Crystal; System; Functional; Remark; Result
α-quartz SiO2(0001) bearing 9.7 nm⁻² geminal silanols, OH-to-F exchanged at 9.7 nm⁻²; one impact of a neutral 25 eV Ar atom, normal incidence, impact parameter 1.19 Å to F (1.3 Å above the top) and 1.39 Å to Si (at the top), slab at 0 K, depths below the host's highest atom, negative above it; r2SCAN molecular dynamics; one trajectory, not a mean; "ΔE_pot at 34.1 fs 4.25 eV; ΔE_pot at 42.3 fs 10.44 eV; ΔE_pot at 97.7 fs 14.79 eV; ΔE_pot at 161.6 fs 10.79 eV; ΔE_pot at 211.7 fs 9.77 eV; ΔE_pot at 241.1 fs 8.85 eV"
Si(111), with one H on each top Si atom, then modified (added HCl: 3.5 per nm²); recoil ejection of Cl from the surface, kick along the outward normal to the Cl atom, which has 1 Cl-Si bond to the surface and is outermost, 1.15 nm² cell at 0 K, one trajectory after a recoil of 4.271 eV; r2SCAN molecular dynamics; -; ΔE_pot at 293.94 fs 3.24 eV
hydroxylated monoclinic HfO2(001), with 7.6 bridging OH per nm², after adding 7.6 HF per nm²; one impact of a neutral 50 eV Ar atom, incident along the normal, aimed at a point 0.1 Å from the highest Hf atom, on a line that passes 0.70 Å from F at the top and 1.99 Å from H at the top, slab at 0 K, depths below the host's highest atom, negative above it; r2SCAN molecular dynamics; "the total energy wasn't well conserved; one trajectory, not a mean"; "ΔE_pot at 26.4 fs 18.36 eV; ΔE_pot at 41.7 fs 20.39 eV; ΔE_pot at 66.4 fs 23.11 eV; ΔE_pot at 91 fs 22.54 eV; ΔE_pot at 112.7 fs 21.66 eV; ΔE_pot at 134.3 fs 22.16 eV"
clean W(110); one impact of a neutral 5 eV F atom, θ = 0° from the surface normal, impact parameter b = 0.87 Å (W, top layer) and 0.84 Å (W, depth 2.1 Å), T_slab = 0 K, depth = 0 at the topmost host atom, negative above; r2SCAN molecular dynamics; one trajectory, not a mean; "ΔE_pot at 39 fs -4.65 eV; ΔE_pot at 46 fs -4.39 eV; ΔE_pot at 75.8 fs -2.35 eV; ΔE_pot at 106.2 fs -3.20 eV; ΔE_pot at 138.7 fs -2.50 eV; ΔE_pot at 177.8 fs 0.51 eV"